Computed values

reaction Ni(iPr-dad)2* → Ni(iPr-dad)* + iPr-dad* on Al/Ni-terminated NiAl(110) precovered with 0.6 iPr-dad per nm², 1.64 nm² cell, iPr-dad: 1,4-diisopropyl-1,4-diazabutadiene by RPBE//rev-vdW-DF2 (remark: the path may rise further; any barrier to entering the layer is left out; only an estimate, as no saddle converged) => E_TS relative to the gas-phase reactant 2.90 eV
surface reaction Co(CO)3(a) → Co(CO)2(a) + CO(a) on Si-terminated CoSi2(111) with Co preadsorbed at 2.7 atoms nm⁻², 1.12 nm² cell by optB88-vdW//rev-vdW-DF2 (remark: the same calculation in rev-vdW-DF2 missed its lab check on clean surfaces' barriers; the program warned about an electronic state) => reverse activation energy relative to the separately adsorbed products 0.32 eV
HCOOH adsorbed on the (321) face of molybdenum already covered with 2.4 cyclopentadienyl ligands per square nanometer, 1.67 nm² cell by rev-vdW-DF2 (remark: this method missed its lab check on clean surfaces; the layer has a lower arrangement that the search missed) => adsorption energy (negative values indicate binding) -1.63 eV
HF attack on a Ge(OH)3-OSiH3 cluster representing oxidized SiGe with Ge–O bond rupture in aqueous medium, 4 further explicit waters, etchant at 1 mol/L, associative path by B3LYP-D4/C-PCM (remark: this method missed its lab check) => ΔG(lower → upper point) at T = 25 °C using the barrier-determining pair from ωB97M-V 35.1 kJ mol⁻¹
hydroxylated α-Al2O3(0001), with 15.3 bridging OH per nm², band of the O-H stretch of weakly hydrogen-bonded OH bonded to two Al (the higher in wavenumber of 2 such; one mode per cell) at the reacting site before the step O-H* + O-SiMe2(NMe2)* → (O)2SiMe2* + HNMe2 (earlier: SiMe2(NMe2)2 binds at O-H and loses NMe2 as HNMe2), 1.4 nm² cell by r²SCAN+rVV10 (remark: not checked against measurements) => IR intensity per cell with the field normal to the surface 37 km/mol
tetragonal strontium titanium trioxide, Ti-site Rh, charge +1, spin 1, about C1 symmetry, nucleus: O with 1 Rh at 1.95 Å, 1 Ti at 2.02 Å and 3 Sr at 2.69 to 2.77 Å, 1.95 Å from the atom with the most spin, mean of 2 alike by DD-PBE0 on HSE06 geometries (remark: some of the distortion may be the host's own) => Fermi contact hyperfine coupling a_iso of ¹⁷O -1.61 MHz, ¹⁷O anisotropic hfi parameter (A∥ − a)/2 -5.34 MHz, nuclear quadrupole coupling constant of ¹⁷O -6.61 MHz, local spin population from Voronoi analysis 0.052 electrons
WC (P-6m2), Pd on W's site, rich limits set by the pure elements or spontaneous vacancies, ignoring other compounds by optB86b-vdW on r²SCAN geometries (remark: not checked against measurements) => defect formation energy of dissolved Pd, W-rich chemical potentials, bulk Pd reference 3.63 eV, defect formation energy of dissolved Pd, C-rich chemical potentials, bulk Pd reference 3.14 eV
amorphous In-Ga-Zn oxide (In:Ga:Zn = 5:1:3), defect-free, quenched sample 5 by HSE06 ΔSCF on r²SCAN geometries (remark: such values missed their lab check; a learned potential made the glass) => change in the average core-level separation E_b(O 1s) − E_b(In 3d) compared with the In2O3 crystal 0.02 eV, shift in mean XPS binding energy difference (O 1s − Ga 2p), referenced to crystalline β-phase Ga2O3 -0.31 eV, change in the average core-level separation E_b(O 1s) − E_b(Zn 2p) compared with the ZnO crystal -0.35 eV